Crystal & Space group & Case & Theory & Remark & Result \\
\hline
PdLaGeN & P4/nmm & C on the N site, 1 in every 8 substituted & r²SCAN & - & substitutional energy 2.0 eV \\
Al$_4$InP$_2$As$_3$(010) surface & Cm & slab thickness = 6.0 Å & HISS & doubtful: it includes the strain energy of another functional's geometry & specific surface energy 0.9 J/m2 \\
Ga$_2$TeSe$_4$ & I4/m & - & r²SCAN & - & effective mass of electrons 0.26 m_0 \\
Fe3Al4 & I4/mmm & Cr substituting for Fe (9-fold site), 1 in 15 & GGA-PBEsol & doubtful & substitutional energy 0.4 eV \\
Ba$_4$N$_2$F & R$\bar{3}$m & O on the N site, 1 in every 8 substituted & GGA-PBEsol & - & substitutional energy -3.6 eV \\
Pt$_3$Co(100) surface & I4/mmm & slab thickness = 5.7 Å & WC & - & electron work function 5.2 eV \\
WMoRhAl5 & P4/mmm & Cd substituting for Al (next to 6 Al, 2 Mo, 2 Rh and 2 W), 1 in 20 & r²SCAN & - & length of lattice vector a 3.827 Å; c 8.170 Å; average bond length at the dopant site (12 nearest neighbors) 2.809 Å; change in average atomic volume 1.028 % \\
Sn$_2$CdPbS$_4$ & Pm & 2D slab, layer count 2 & HSE & doubtful & ionization energy 2.9 eV \\
Ru$_2$YLaSi$_2$ & P4mm & Zr on the Y site, 1 in every 4 substituted & r²SCAN & doubtful: it includes the strain energy of another functional's geometry & substitutional energy 0.5 eV \\
Cd$_2$Zn$_2$Fr$_4$Sb$_3$As & Imm2 & - & GGA-PBEsol & - & average distance d$_{avg}$ from Sb to the 3 nearest atoms 2.711 Å \\
elpasolite Cs2NaLaCl6 & Fm-3m & neutral Cs vacancy, 30-atom cell & r²SCAN & doubtful: the cell's symmetry or starting geometry may have kept it from a lower structure & mean outward NN displacement Δr around the defect 0.117 Å; maximum displacement of a host atom from its unrelaxed position 0.185 Å \\
silicon ditelluride & - & neutral missing Te atom (site 2 of 2) in a sheet, calculated in a cell of 24 atoms & PBEsol+D3(BJ) & - & ionization energy 5.2 eV \\